DFT results

clean, distorted cubic TaN(100) surface, surface Ta atom (bonded to 5 N, and to Cl of the adsorbate; 0.6 Å below the adsorbate-free surface's top heavy atom) beside intact adsorbed AlMe2Cl, 0.65 nm⁻² coverage | PBEsol ΔSCF on r2SCAN+rVV10 geometries (remark: its lab check passed, but had no case like this; the thin slab distorts; the surface is metastable, as it has a lower form; the slab is probably too thin, so it may be 0.4 eV off) | Ta 4f7/2 core-level shift with respect to the substrate line: -0.14 eV